First-principles data

SevenNet-l3i5 (machine-learned potential) run on tetragonal sodium oxide Na₂O [P4₂/mnm, tetragonal] finished: energy of formation = -1.2 eV per atom [lab value: Na2O (Fm-3m): formation enthalpy -99 kcal/mol, or -1.43 eV/atom (298 K)]
DFT-PBEsol run on trigonal intermetallic Mn₂Ru₃Zn [P3̄m1, trigonal] finished: energy of formation = 0.1 eV per atom
DFT-PBEsol run on orthorhombic molybdenum vanadium carbide MoV₂C [Cmcm, orthorhombic] finished: energy of formation = -0.3 eV per atom
DFT-PBEsol run on HfFeIr2Co2Ga2 [P-4m2] finished: energy of formation = -0.4 eV per atom
rev-vdW-DF2 run on monoclinic zirconium niobium selenide ZrNbSe₄ [P2/m, monoclinic] finished: energy of formation = -1.1 eV per atom
N12 run on cubic yttrium aluminum nitride Y₃AlN [Pm3̄m, cubic] finished: energy of formation = -0.9 eV per atom
rMS-RPBEl run on cubic ordered Zn₀.₂₅Cd₀.₇₅Te [Pm3̄m, cubic] finished: energy of formation = -0.2 eV per atom
DFT-r2SCAN run on CuCdGaS3 [Cc], P1 order with 71% unlike pairs finished: energy of formation = -0.7 eV per atom
PET-OMat-S (machine-learned potential) run on Ni3C [R-3c] finished: energy of formation = 0.0 eV per atom [lab value: Ni3C (hexagonal, R-3c): formation enthalpy 36 kJ/mol (298 K)]
DFT (LDA) run on monoclinic Au₃Sc₃S₃Te₂Se [Cm, monoclinic] (remark: doubtful: it includes the strain energy of another functional's geometry) finished: energy of formation = -1.0 eV per atom
BEEF-vdW run on LaCoGe6 [P4/mmm] finished: energy of formation = -0.1 eV per atom
PET-MAD-S 1.6 (machine-learned potential) run on monoclinic In₂BP₂As [Cm, monoclinic] finished: energy of formation = -0.1 eV per atom